With DD-RSH-CAM, we obtain for Na incorporated on the Mo sublattice in 3R-MoS₂ (remark: a charge may not be stable) a transition level below conduction band (-2/-3) of 0.08 eV.
Calculations on the product complex of the gas-phase silylation ZrF4 + SiH2Cl2 → Zr(SiHCl2)F3 + HF (singlet) with ωB97X-D3(BJ) yield an entropy at 298 K and 1 bar relative to the separated reactants of -134.5 J/(mol K) and a total Hirshfeld charge on the first reactant's atoms of -0.08 e.
Calculations on Bi on Si's site next to C on Si's site in diamond cubic Si in Fd-3m (net spin 0 μB at charge +1 and 1 μB at charge 0) with DD-r2SCAN (remark: such barriers missed their lab check, and real ones can be far lower) yield a Marcus capture barrier (electron capture at charge +1) of 0.04 eV and a Marcus capture barrier (hole capture at charge 0) of 0.16 eV.
Calculations on InGaZnO4 (R3m) with Br on 6.25% of the O sites (3.1×10²¹ cm⁻³) (crystal with Ga and Zn in separate layers, periodic array of neutral dopants, site beside 1 Ga and 3 Zn, at the undoped r2SCAN lattice, site symmetry 3m, no spin-orbit coupling) with TASK on r2SCAN geometries (remark: not checked against measurements; the structure may be peculiar to so small a cell) yield a Fermi level above the conduction band edge (undoped host with as many electrons in jellium) of 1.933 eV.
Calculations on Fe on Mo's site in 2H-MoSe2 in P63/mmc with HSE06 hybrid DFT (remark: a charge may not be stable; this method missed its lab check on levels) yield a zero phonon line (hole capture at charge -1) of 0.78 eV.
With r2SCAN+rVV10, we obtain for α-Al₂O₃(11̄02) following HF adsorption on the bare surface to θ = 12.3 nm⁻² (surface unit cell of 1.22 nm²) (remark: a rebuilt layer, which a real surface needn't reach) a mean Bader charge (added H bonded to 1 O) of 0.65 e and a mean H-O bond length (added H bonded to 1 O) of 0.988 Å.
Calculations on Al incorporated on the In sublattice neighboring Zr incorporated on the In sublattice in bixbyite In₂O₃ in Ia3̄ (charge +1, on the In site with 6 O at 2.18 Å and the In site with 6 O at 2.13 to 2.23 Å, atom: Al with 6 O at 1.96 to 2.03 Å, part of the defect) with r2SCAN ΔSCF (remark: such values missed their lab check, which had only other elements) yield a core-level Al 2p binding-energy shift (relative to Al on In's site at charge 0) of 0.34 eV, an initial-state part of the Al 2p shift (relative to Al on In's site at charge 0) of 0.33 eV and a final-state (screening) part of the Al 2p shift (relative to Al on In's site at charge 0) of 0.01 eV.
Calculations on the etch reaction MnCl2(s) + CH3OH(g) → MnCl(OCH3)(g) + HCl(g) of MnCl₂ (bulk) in R-3m with RPBE//r2SCAN+rVV10 (remark: only r2SCAN+rVV10 has a lab check's verdict) yield an overall reaction energy per atom removed of 1.65 eV.
Calculations on the aqueous conversion of [NiI2(H2O)4] (octahedral, triplet) to [NiI2(H2O)3] (square pyramidal, triplet) (stoichiometry completed with H₂O(l)) with LC-ωPBE-D3(BJ)/SMD//B3LYP-D4 with no outer waters (remark: not checked against measurements) yield a standard Gibbs energy change at 25 °C of 14.8 kJ/mol.
With ωB97M-V//r2SCAN+rVV10, we obtain for the reaction SiH3CH3(g) + H* → SiH2CH3* + H2(g) (exchange with a surface group; the two bonds swap partners) at a surface Ge atom on Ge(111)-H surface (surface cell area 1.25 nm²) (remark: not checked against measurements) an adsorption energy before reaction (negative if bound) of -0.22 eV, a reaction energy (from the separated reactants to the separated products) of -0.31 eV, a reaction energy (from the separated reactants to the adsorbed products, before desorption) of -0.35 eV and a desorption energy of the gaseous product of 0.04 eV.
With RPBE//rev-vdW-DF2, we obtain for BH₃* on hfac-precovered Rh(211) (1.7 hfac/nm²) (1.78 nm² cell, hfac: hexafluoroacetylacetonate) (remark: the same calculation in rev-vdW-DF2 missed its lab check on clean surfaces; the layer has a lower arrangement that the search missed; the search may have missed a lower arrangement of the layer; the clean surface's cell may differ in width) a change in adsorption energy from the clean surface (positive if weaker) of 0.10 eV.
With LAK on r2SCAN geometries, we obtain for an O atom (of a hydroxyl; neighbours Ga at 2.04 Å (which has 5 O), In at 2.17 Å (5 O), In at 2.49 Å (5 O); H at 1.002 Å; 1.0 Å from the defect) at an O vacancy holding two H (charge +2; as one H on metal and a hydroxyl; the missing O was bonded to 3 In and 1 Ga; nearest metals Ga at 2.0 Å, In at 2.1 Å, In at 2.2 Å, In at 2.4 Å and In at 3.6 Å) in amorphous In-Ga oxide (In:Ga = 3:1) (remark: such values missed their lab check; a learned potential made the glass) a quadrupole coupling C_Q of ¹⁷O of -4.73 MHz and a field-gradient asymmetry η of 0.68.
Calculations on the reaction Si-H + HCl → Si-Cl + H2 of one molecule with one Si-H bond in silicon-rich amorphous SiN:H containing 13 at.% hydrogen (modeled as Si₅₂N₅₆H₁₆) (one 1.49 Å bond chosen as representative, whose attacked Si has 1 H, 1 N and 2 Si neighbours and whose leaving H has 1 Si) with r2SCAN+rVV10 (remark: this method missed its lab check on reaction energies; the glass is a bond-switching model) yield a free energy of reaction (each gas at 1 bar, with the by-product removed to the gas, 25 °C) of -0.19 eV, a free energy of reaction (each gas at 1 bar, with the by-product removed to the gas, 400 °C) of -0.09 eV and a free energy of reaction (each gas at 1 bar, with the by-product removed to the gas, 900 °C) of 0.03 eV.
With r2SCAN meta-GGA, we obtain for polar Pca2₁ ZrO₂ containing Ga on 6.25% of cation sites together with compensating O-site vacancies on 1.56% of O sites ((111) epitaxial film, biaxial strain of +1%, alloy modelled by one Zr₃₀Ga₂O₆₃ SQS, spatially uniform switching where the spacer layers turn polar and the polar layers turn into spacers) (remark: not checked against measurements) a switching barrier of 26.4 meV per formula unit, an energy of the reversed state relative to the start, with the dopants left in place of 22.7 meV per formula unit and a spontaneous polarization (half the charge switched along c) of 38.2 μC/cm².
Calculations on the band of the bend of NH bonded to two Si (the higher in wavenumber of 2 such; 3 modes per cell) at the reacting site before the step N-H* + HfBr4 → N-HfBr3* + HBr on NH₂/NH-terminated β-Si₃N₄(0001) (6.0 NH₂ nm⁻², 6.0 NH nm⁻²) (1.5 nm² supercell) with r2SCAN+rVV10 (remark: such values missed their lab check in r2SCAN+rVV10) yield a harmonic wavenumber of the band's lowest mode of 1209 cm-1, a harmonic wavenumber of the band's highest mode of 1230 cm-1, a harmonic wavenumber (as seen by a field normal to the surface) of 1228 cm-1 and a harmonic wavenumber (as seen by a field parallel to the surface) of 1216 cm-1.
With optB88-vdW//rev-vdW-DF2, we obtain for the reaction SiH2Cl2* → SiH2Cl* + Cl* on Si-terminated IrSi(011) (axes b < a < c) precovered with 8.9 Cl per nm² (1.57 nm² cell) (remark: not checked against measurements; the layer rearranges into a higher form than its reference, and a lower one may exist) a reaction energy (each species adsorbed separately) of 0.13 eV.
With HISS + transition-state theory with r2SCAN prefactors, we obtain for H interstitial in amorphous In-Si-O (In:Si = 14:1) (structure 2, 152 atoms per cell) (remark: a learned potential made the glass; the activation energy is too high, to judge by measurements on In-Ga-Zn oxides) a log10 of the defect's diffusivity in cm²/s (charge +1, at 100 °C) of -17.4, a log10 of the defect's diffusivity in cm²/s (charge +1, at 200 °C) of -14.1, a log10 of the defect's diffusivity in cm²/s (charge +1, at 300 °C) of -11.9 and a log10 of the defect's diffusivity in cm²/s (charge +1, at 400 °C) of -10.4.
With PBEsol on r2SCAN+rVV10 geometries, we obtain for a superlattice of alternating (110) layers of perovskite SrTiO₃ and SrHfO₃ (alternating slabs 1 and 3 cation planes thick, cell and ions relaxed without stress, sp. gr. P21, pseudocubic axes ordered a ≤ b) (remark: not checked against measurements) a mean Born effective charge of Sr along a of 2.52 e, a mean Born effective charge of Sr along b of 2.53 e, a mean Born effective charge of Sr along c of 2.50 e, a mean Born effective charge of Ti along a of 5.85 e, a mean Born effective charge of Ti along b of 5.82 e and a mean Born effective charge of Ti along c of 5.29 e.
Calculations on interstitial P in Al2SbAs in P-4m2 (an ordered alloy) with r2SCAN+rVV10 with HSE06 band edges (remark: a lower state may be missing) yield a zero phonon line (hole capture at charge -1) of 0.78 eV, a relaxation energy (hole capture at charge -1) of 0.26 eV, a mean phonon energy (hole capture at charge -1) of 22 meV, a lower bound on the Huang Rhys factor (hole capture at charge -1) of 11.9, a classical barrier to nonradiative capture (hole capture at charge -1) of 0.26 eV and an emission width at 300 K (hole capture at charge -1) of 0.28 eV.
With HSE06 on r2SCAN geometries, we obtain for a Zn atom (bonded to 4 O; 3.78 Å from the defect) at an O vacancy with one H 3.4 Å away (charge -1; as H on metal; the missing O was bonded to 4 Zn; the metals nearest to the vacant site are In at 1.8 Å, Zn at 1.9 Å, Zn at 1.9 Å, Zn at 2.7 Å and Zn at 3.1 Å) in amorphous oxide of In and Zn in the atomic ratio 1:3 (remark: such values missed their lab check; a learned potential made the glass; it may ionize in a larger cell; metals trap two of the electrons, and in HSE06 such forms are almost never as stable as charge +1; the sign means little, as η is near 1) a quadrupole coupling C_Q of ⁶⁷Zn of 12.8 MHz.
With optB88-vdW//rev-vdW-DF2, we obtain for Al(CH₃)₃* on Al-precovered Ru(101̄5), 5.9 Al nm⁻² (1.35 nm² surface supercell) (remark: the same calculation in rev-vdW-DF2 missed its lab check on clean surfaces; an adsorbed state may be short-lived; it may split as it lands; the clean surface was searched harder than the layer) a change in adsorption energy from the clean surface (positive if weaker) of 0.79 eV.
With RPBE on r2SCAN+rVV10 geometries, we obtain for a ferroelectric Pca2_1 Hf₀.₅Zr₀.₅O₂(001) film sandwiched between Pd(110) electrodes under short-circuit conditions (film thickness 8 cation planes, chemically ordered alloy, face-centered cubic palladium strained in-plane to match the film, atomically sharp interfaces, single-domain state, P measured from cubic fluorite) (remark: not checked against measurements; an electrode reconstructed) an out-of-plane electric field in the film (negative if it opposes the polarization) of 2.8 MV/cm.
With B3LYP-D4/C-PCM, we obtain for the aqueous cleavage of the Mo-O bond of MoO2(OH)-OMoO2OH (a cluster model of MoO3) by HF2⁻ (1 further explicit water, etchant at 1 mol/L, a path on which the metal first binds the new group) (remark: this method missed its lab check; the metal has fewer neighbors than in many solids, so may react far more easily than its film; the metal may hold too few waters; with so few waters the barrier may be far off; ωB97M-V's barriers on metals are below measured ones; forms with a further bridge, which can be much lower, were left out) a Gibbs energy rise at 25 °C (between the two points that set ωB97M-V's barrier) of 30.9 kJ/mol.
With r2SCAN+rVV10//rev-vdW-DF2, we obtain for the reaction Ru(PF3)2* → Ru(PF3)* + PF3* on Ru/Si-terminated CsCl-type RuSi(110) precovered with 6.2 P per nm² (0.97 nm² surface supercell) (remark: the same calculation in rev-vdW-DF2 missed its lab check on clean surfaces' barriers; the surface itself rearranges; the layer rearranges into a higher form than its reference, and a lower one may exist) an activation barrier from the adsorbed reactant of 1.35 eV and a reverse activation barrier from the separately adsorbed products of 1.10 eV.